DFT results

## monoclinic arsenic selenide (As2Se3) (C2/m, No. 12), Pd at the As position (PdAs) (6-fold site), 1 out of 12
DFT-PBEsol results
theoretical largest energy gap near the Fermi level: 0.390 eV
theoretical energy of the lowest unoccupied state relative to the highest occupied state: 0.000 eV
observed: undoped As2Se3 (amorphous): optical gap = 1.8 eV (bulk glass)

## Au5Al (P-62m)
MACE-MPA-0 (machine-learned potential) results
incompressibility: 133 GPa

## Mn4Fe3Ni5 (Cm), Al substituting for Ni (site 5 of 5), 1 in 15
DFT-PBEsol results
remark: not the ground state; doubtful: the cells may be in different spin or electronic states, so their differences needn't come from the stated change
density of states within about 0.4 eV of the Fermi energy: 1.179 states/eV per atom
spin polarization P close to the Fermi level: -12.88 %
total magnetic moment per cell: 7.553 μB
max. atomic spin moment ms: 2.539 μB

## rhombohedral Al2LaY4(10-11) slab (R-3m, No. 166), thickness t = 4.5 Å
DFT-PBEsol results
E_surf: 1.35 J m⁻²

## monoclinic AlGaInP3(010) slab (Cc, No. 9), thickness t = 11.9 Å
DFT (LDA) results
remark: doubtful: it includes the strain energy of another functional's geometry
E_surf: 0.97 J m⁻²

## orthorhombic NTiZr(100) slab (Pmn21, No. 31), thickness t = 6.3 Å
DFT-PBEsol results
work function φ: 3.12 eV

## vacancy-ordered double perovskite Rb2SnBr6 (Fm-3m)
DFT-PBEsol results
atomic volume: 33.3 Å³ per atom

## tetragonal GeMgV(100) slab (P4/nmm, No. 129), thickness t = 9.5 Å
DFT-PBEsol results
E_surf: 1.67 J m⁻²